At the transition-state theory on ωB97M-V//r²SCAN+rVV10 level, the reaction N-H* + HfCp(NMe2)3 → N-Hf(C5H5)(NMe2)2* + HNMe2 (HfCp(NMe2)3 = (cyclopentadienyl)tris(dimethylamido)hafnium) at a full inhibitor layer of octylphosphonic acid (bound by OctPO3H2 + NH2* → PC8H18O3* + NH3; 4.3 per nm²), less one molecule per cell, on amorphous Si3N4 with surface densities of 4.3 NH2 and 4.3 NH per nm² (in-plane cell area 1.16 nm², pressure of the gas 10 Pa) (remark: not checked against measurements; from a constrained structure, not a true saddle; its edge-sharing tetrahedra may be unusually reactive; one patch of a glass that a learned potential made; the final products' energy is unknown; the reference layer relaxed to a lower form; the slab has a lower form; with estimated vibrations) shows a log₁₀ of the net reaction rate per surface site (s⁻¹) at 150 °C, side reactions ignored of -66.9, a log₁₀ of the net reaction rate per surface site (s⁻¹) at 250 °C, side reactions ignored of -54.9 and a log₁₀ of the net reaction rate per surface site (s⁻¹) at 350 °C, side reactions ignored of -46.8.

According to r²SCAN+rVV10, the reaction MoOCl4 → MoOCl3* + Cl* on non-crystalline SiO2 with an areal fluorine density of 4.1 atoms nm⁻² (1.45 nm² supercell) (remark: one patch of a glass that a learned potential made; the slab has a lower form) has a Cl–Si separation at the saddle point for the bond that forms of 2.28 Å, a d_TS(Si–O) of the bond cleaved in the reaction of 2.25 Å and a lower bound on the imaginary frequency along the reaction coordinate at the transition state of 155 cm-1.